Simulation summary

Crystal; Space group; Method; Remark; Result
monoclinic RbGeIBr2; P2_1/m; r2SCAN+rVV10 shifted to the HSE06 gap; -; "static refractive index n(0) 2.03; optical dielectric constant 4.12; real refractive index (589 nm) 2.13; birefringence Δn at long wavelengths 0.259; birefringence Δn at 589 nm 0.358; Abbe number (νd) 13"
triclinic Mg2Pd13; P-1; r2SCAN; -; "Pd 4d orbital occupancy per atom 9.4; mean energy of the filled palladium 4d states measured from the Fermi level -2.48 eV"
monoclinic RbSrRhO3; C2/m; r2SCAN; -; "distance between the nearest rhodium and oxygen atoms 1.91 Å; distance between the nearest strontium and oxygen atoms 2.52 Å; distance between the nearest rubidium and oxygen atoms 2.83 Å"
Y3Rh4Ge4; Immm; r2SCAN; -; ρλ along the worst axis 37.0 ×10⁻¹⁶ Ω m²
monoclinic Ba4GeI3; P2/c; r2SCAN+rVV10; -; "average atomic basin volume of barium from Bader analysis 31.9 Å³; average atomic basin volume of germanium from Bader analysis 52.8 Å³; average atomic basin volume of iodine from Bader analysis 53.6 Å³"
BaPtH4; Immm; r2SCAN; -; "formation energy relative to the convex hull 0.0 meV atom⁻¹; cohesive energy 3.49 eV/atom; volumetric mass density 6.54 g cm⁻³; ΔEf with SOC -0.645 eV/atom"
monoclinic Ca2In7Sn2; C2/m; r2SCAN; -; D(EF) 0.42 per eV per atom
trigonal Sr2IrIn6; P-3m1; r2SCAN; metallic, and in good metals electrons carry most of the heat; "bulk/shear modulus ratio 2.69; compressional wave velocity 3.18 km s⁻¹; vt 1.59 km s⁻¹; Debye sound velocity vD 1.78 km s⁻¹; θD 179 K; minimum lattice thermal conductivity κ_min 0.40 W/mK"